Simulation summary

r²SCAN predicts that Ca2Ga2O5 [Ima2] (at 300 K) has a κ_ph of 3.8 W/m·K, a lattice thermal conductivity without isotope scattering of 3.8 W/m·K, a κ_ph with boundary scattering for 100 nm grains of 2.8 W/m·K, a lattice thermal diffusivity of 1.4 mm²/s, a C_V per unit volume of 2.71 MJ/(m³ K) and a C_v-weighted anharmonic phonon linewidth as % of frequency of 3.7.
r2SCAN+U gives CoO6RhSr3 [C2/c] (at 300 K) a κ_ph of 2.1 W/m·K, a lattice thermal conductivity without isotope scattering of 2.1 W/m·K, a κ_ph with boundary scattering for 100 nm grains of 1.8 W/m·K, a lattice thermal diffusivity of 0.80 mm²/s, a C_V per unit volume of 2.58 MJ/(m³ K) and a C_v-weighted anharmonic phonon linewidth as % of frequency of 4.6.